[BEEF-vdW, on RPBE's structures] CuIr2O6(10-10) surface (P321): OH adsorption energy (BEEF-vdW) = 0.29 eV, OOH adsorption energy (BEEF-vdW) = 3.16 eV, E_ads(OH) − E_ads(OOH) (BEEF-vdW) = -2.86 eV
[BEEF-vdW, on RPBE's structures] Pd6CuSn2(301) surface (P42/mnm): OH adsorption energy (BEEF-vdW) = 0.36 eV, OOH adsorption energy (BEEF-vdW) = 3.52 eV, E_ads(OH) − E_ads(OOH) (BEEF-vdW) = -3.17 eV
[BEEF-vdW, on RPBE's structures] Li3Pd5(221) surface (Cmmm), slab: large: OH adsorption energy (BEEF-vdW) = -0.83 eV
[BEEF-vdW, on RPBE's structures] Cu2HfGa(11-20) surface (P63/mmc): OH adsorption energy (BEEF-vdW) = -1.69 eV, adsorption energy ΔE_Cl calculated with the BEEF-vdW functional = -2.06 eV, ΔΔE_ads(Cl − OH) from DFT with BEEF-vdW = -0.37 eV